Calculated properties

splitting of CHC(C)CH* into co-products CHCC* and CH* on the (111) face of molybdenum by optB88-vdW//rev-vdW-DF2 (remark: not checked against measurements) -> reaction energy (each species adsorbed separately) -0.20 eV
CHCHCCH₂O + O → CCHCCH₂O + OH reaction with all species adsorbed on Ru(101̄1) by rev-vdW-DF2 (remark: not checked against measurements) -> reaction energy (each species adsorbed separately) 0.46 eV